DFT results

formula  symmetry  case  method  remark  surface energy [J/m²]
BiGa2Se4  P4/nnc  (100) surface  r2SCAN meta-GGA  -  0.24
double perovskite Ca<sub>2</sub>NiWO<sub>6</sub> (011) surface  -  -  r²SCAN+U  -  1.28
Hf3Be2B4  C2/m  (40-1) surface  r2SCAN meta-GGA  -  2.90
Li3CuMg8In4S16  Cm  (24-1) surface  r2SCAN meta-GGA  -  0.60
Nb1 Se5 (20-1) surface  C2/m  -  rev-vdW-DF2  -  0.28
Pt5 Sc6 (100) surface  Immm  -  r²SCAN+rVV10  -  1.52
Pd3 Zr7 (11-20) surface  P6<sub>3</sub>mc  -  r2SCAN meta-GGA  -  1.64
La16 Mn1 O16 S8 Se3 (010) surface  Fmm2  -  r2SCAN meta-GGA  -  0.75
Cd11 Hg12 O24 V1 (001) surface  C2/m  -  r2SCAN meta-GGA  -  0.61
manganese(II) tellurite (MnTeO<sub>3</sub>)  Pnma  (110)-oriented surface  r²SCAN+U  -  0.47
In3AsTe3  Cm  (10-1) surface  r²SCAN+rVV10  perhaps lowered by a distortion  0.51
Hg5 Pd1 Pr1 (001) surface  P4/mmm  -  r2SCAN meta-GGA  -  0.59